First-principles data

Q: What does r2SCAN give for the (001) surface plane of moganite (SiO<sub>2</sub>) (3.4 Å thick)?
A: The electron affinity is 3.13 eV.
As measured, SiO2 (phase not stated) has an electron affinity of 0.9 eV.

Task: estimate the PBEsol result for PtAuSn8 (C222).
Answer: formation energy -0.23 eV/atom

Q: What does HSE06@PBE give for a sheet of ordered Sn<sub>0.5</sub>Ge<sub>0.5</sub>S (Pmc2<sub>1</sub>) (layer count 1)?
A: The calculated band gap is 2.14 eV.

Task: estimate the r2SCAN+rVV10 result for a sheet of MnCl<sub>3</sub> (P3<sub>2</sub>12) (layer count 1) (remark: not the ground state).
Answer: largest spin moment on one atom 3.592 μB

Task: estimate the PBE result for the (110) surface plane of CsCl-type MgAu (11.5 Å thick).
Answer: work function 4.10 eV

Q: What does r2SCAN give for Li<sub>2</sub>TiO<sub>3</sub> (Immm) (remark: doubtful: it includes the strain energy of another functional's geometry)?
A: The formation energy is -2.82 eV/atom.
Measurements on Li2TiO3 (C2/c) find a formation enthalpy of -2.8859 eV/atom (298.15 K).

Q: What does r2SCAN give for the (110) surface of B2 TiRu (Pm-3m) (10.8 Å film)?
A: The mean distance to the nearest neighbour is 2.603 Å, the distance between the film's outermost nuclei is 8.710 Å and the shortest distance between two atoms is 2.526 Å.

Task: estimate the LDA result for a sheet of ordered BiBr<sub>1.5</sub>I<sub>1.5</sub> (Cm) (layer count 1).
Answer: mean electron effective mass 0.41 m_e

Task: estimate the HSE06@PBE result for a sheet of Bi<sub>2</sub>InSbS<sub>6</sub> (Cm) (layer count 1) (remark: doubtful).
Answer: ionization energy 6.84 eV

Q: What does revTPSS give for a (110) film of InAs (approximately 9 Å thick)?
A: The calculated smallest direct gap is 0.991 eV.

Q: What does PBEsol give for the (100) surface of Si3GeSn2 (Imm2) (4.1 Å film, hydrogen-capped)?
A: The ionization energy is 4.84 eV.

Q: What does HSE06 give for the (010) surface plane of La<sub>3</sub>LuO<sub>6</sub> (Cm) (5.8 Å thick) (remark: doubtful: the cell's symmetry or starting geometry may have kept it from a lower structure)?
A: The ionization energy is 4.63 eV.